Simulation summary

With r2SCAN, we obtain for Cu₃Ir₄Ni₃Pt₄ in P1 a D_calc of 17.09 g/cc, a ⟨d_NN⟩ of 2.572 Å, a cell length a of 5.407 Å, a lattice parameter b of 5.824 Å, a lattice parameter c of 7.013 Å and a Cu–neighbour distance averaged over the 12 closest atoms of 2.650 Å.
With HSE06+D3, we obtain for Cl₃Tl in C2/m a D_calc of 4.437 g/cc, a ⟨d_NN⟩ of 2.598 Å, a cell length a of 6.620 Å, a lattice parameter b of 11.47 Å, a lattice parameter c of 6.493 Å and a cell angle beta (conventional cell) of 109.3 deg. As measured, Cl3Tl (C2/m) has a density of 4.7 g/cm³ (monoclinic).
Calculations on Au₂In₃P₄Sb in Cm with r2SCAN yield a D_calc of 7.828 g/cc, a ⟨d_NN⟩ of 2.606 Å, a cell length a of 12.87 Å, a lattice parameter b of 3.839 Å, a lattice parameter c of 9.641 Å and a cell angle beta (conventional cell) of 118.8 deg.
Calculations on PbGeSi7C in Pm with r2SCAN yield a D_calc of 4.055 g/cc, a ⟨d_NN⟩ of 2.249 Å, a cell length a of 6.664 Å, a lattice parameter b of 3.821 Å, a lattice parameter c of 15.87 Å and a cell angle beta (conventional cell) of 98.13 deg.
Calculations on Al₄O₁₂TiZr₂ in R3̄ with HSE06 yield a D_calc of 4.640 g/cc, a ⟨d_NN⟩ of 1.892 Å, a cell length a of 4.986 Å, a lattice parameter c of 26.44 Å, a Ti–neighbour distance averaged over the 6 closest atoms of 1.975 Å and a Zr–neighbour distance averaged over the 6 closest atoms of 2.093 Å.
Calculations on Cd₈Hg₂SSe₆Te₃ in Pm with PBEsol yield a D_calc of 6.111 g/cc, a ⟨d_NN⟩ of 2.644 Å, a lattice parameter c of 18.07 Å, a cell angle beta (conventional cell) of 97.89 deg, a S–neighbour distance averaged over the 4 closest atoms of 2.563 Å and a Te–neighbour distance averaged over the 4 closest atoms of 2.783 Å.
With r2SCAN, we obtain for In4Bi2SeS in F222 a D_calc of 7.517 g/cc, a ⟨d_NN⟩ of 2.844 Å, a Se–neighbour distance averaged over the 6 closest atoms of 2.970 Å and a S–neighbour distance averaged over the 6 closest atoms of 2.932 Å.
Calculations on Pd2Hf3Si4 in C2/m with r2SCAN yield a D_calc of 9.805 g/cc, a ⟨d_NN⟩ of 2.478 Å, a cell length a of 10.05 Å, a lattice parameter b of 3.972 Å, a lattice parameter c of 7.823 Å and a cell angle beta (conventional cell) of 111.0 deg.
Calculations on Ge₃Sc₈Se₄Sn in R3̄m with PBEsol yield a D_calc of 5.096 g/cc, a ⟨d_NN⟩ of 2.717 Å, a cell length a of 7.692 Å, a lattice parameter c of 19.31 Å, a Ge–neighbour distance averaged over the 6 closest atoms of 2.706 Å and a Sn–neighbour distance averaged over the 6 closest atoms of 2.791 Å.
With r2SCAN, we obtain for Pd₈Pt₄TiZr₃ in I4/mmm a D_calc of 12.85 g/cc, a ⟨d_NN⟩ of 2.776 Å, a cell length a of 7.915 Å, a lattice parameter c of 8.056 Å, a Zr–neighbour distance averaged over the 12 closest atoms of 2.823 Å and a Ti–neighbour distance averaged over the 12 closest atoms of 2.790 Å.
Calculations on AgS₄TiY in Imma with HSE06 yield a D_calc of 4.008 g/cc, a ⟨d_NN⟩ of 2.486 Å, a cell length a of 7.300 Å, a lattice parameter b of 7.835 Å, a lattice parameter c of 10.80 Å and a Ti–neighbour distance averaged over the 6 closest atoms of 2.452 Å.
Calculations on BrCd₂Cl₃F₂K₂ in Pm with HSE06 yield a D_calc of 3.138 g/cc, a ⟨d_NN⟩ of 2.446 Å, a cell length a of 7.515 Å, a lattice parameter b of 4.045 Å, a lattice parameter c of 9.759 Å and a cell angle beta (conventional cell) of 109.8 deg.
With r2SCAN, we obtain for Ir12Co2Ru in I4/m a D_calc of 20.16 g/cc, a ⟨d_NN⟩ of 2.680 Å, a cell length a of 6.027 Å, a lattice parameter c of 11.46 Å, a Co–neighbour distance averaged over the 12 closest atoms of 2.691 Å and a Ru–neighbour distance averaged over the 12 closest atoms of 2.698 Å.
Calculations on Pt₂Ti₃V₃ in R32 with r2SCAN yield a D_calc of 9.709 g/cc, a ⟨d_NN⟩ of 2.517 Å, a cell length a of 6.925 Å, a lattice parameter c of 8.482 Å, a Ti–neighbour distance averaged over the 14 closest atoms of 2.847 Å and a V–neighbour distance averaged over the 14 closest atoms of 2.844 Å.
Calculations on AlIn₂Sb₃ in Imm2 with PBEsol yield a D_calc of 6.699 g/cc, a ⟨d_NN⟩ of 2.932 Å, a cell length a of 5.924 Å, a lattice parameter b of 34.32 Å, a lattice parameter c of 6.066 Å and an In–neighbour distance averaged over the 8 closest atoms of 3.155 Å.
Calculations on Nb₂O₂S₆TiV in C2/m with r2SCAN yield a D_calc of 4.032 g/cc, a ⟨d_NN⟩ of 2.185 Å, a cell length a of 7.595 Å, a lattice parameter b of 8.424 Å, a lattice parameter c of 6.554 Å and a cell angle beta (conventional cell) of 91.34 deg.
Calculations on CoNi₅PdSb in I2₁2₁2₁ with r2SCAN yield a D_calc of 9.797 g/cc, a ⟨d_NN⟩ of 2.479 Å, a cell length a of 5.194 Å, a lattice parameter b of 5.226 Å, a lattice parameter c of 14.50 Å and a Ni–neighbour distance averaged over the 12 closest atoms of 2.589 Å.
With r2SCAN, we obtain for La₁₀N₂O₄SSe₇ in Cm a D_calc of 6.045 g/cc, a ⟨d_NN⟩ of 2.613 Å, a cell length a of 16.22 Å, a lattice parameter b of 4.151 Å, a lattice parameter c of 17.20 Å and a cell angle beta (conventional cell) of 101.4 deg.
Calculations on Bi₃Hf₄Ni₄Sb in Fmm2 with r²SCAN+D3(BJ) yield a D_calc of 10.98 g/cc, a ⟨d_NN⟩ of 2.585 Å, a cell length a of 6.443 Å, a lattice parameter b of 7.995 Å, a lattice parameter c of 19.93 Å and a mean nearest-neighbour distance of Bi of 2.711 Å.
With rev-vdW-DF2, we obtain for GeSSe₃Zr in P1 a D_calc of 4.878 g/cc, a ⟨d_NN⟩ of 2.483 Å, a cell length a of 6.657 Å, a lattice parameter b of 7.204 Å, a lattice parameter c of 7.499 Å and a Zr–neighbour distance averaged over the 6 closest atoms of 2.671 Å.
With r2SCAN, we obtain for Ni₂Pd₂PtZr in Imm2 a D_calc of 11.82 g/cc, a ⟨d_NN⟩ of 2.578 Å, a cell length a of 4.852 Å, a lattice parameter b of 5.149 Å, a lattice parameter c of 6.934 Å and a Ni–neighbour distance averaged over the 6 closest atoms of 2.460 Å.
With r²SCAN+D3(BJ), we obtain for AsP₂Sb₃ in Cm a D_calc of 5.209 g/cc, a ⟨d_NN⟩ of 2.584 Å, a cell length a of 11.55 Å, a lattice parameter b of 3.825 Å, a lattice parameter c of 8.399 Å and a cell angle beta (conventional cell) of 120.4 deg.
With r2SCAN, we obtain for AlLuNY₂ in P4/mmm a D_calc of 6.213 g/cc, a ⟨d_NN⟩ of 2.546 Å, an Y–neighbour distance averaged over the 2 closest atoms of 2.380 Å and a Lu–neighbour distance averaged over the 2 closest atoms of 2.323 Å.
Calculations on O₈SSeTe₂ in Cm with HSE06 yield a D_calc of 4.384 g/cc, a ⟨d_NN⟩ of 1.703 Å, a cell length a of 13.15 Å, a lattice parameter b of 6.638 Å, a lattice parameter c of 4.515 Å and a cell angle beta (conventional cell) of 108.2 deg.